Computed values

revPBE predicts that Ga2TeSe (#166) (+2% (11-20) biaxial strain) has a DOS near EF (about ±0.2 eV) of 0.421 states/eV per atom.
r2SCAN predicts that ZnMn6GeC2 (#123) (+0.5% [001] uniaxial strain) has a DOS near EF (about ±0.2 eV) of 0.576 states/eV per atom, a spin polarisation of the electronic states near the Fermi level of -27.23 % and a max. atomic spin moment ms of 2.498 μ_B.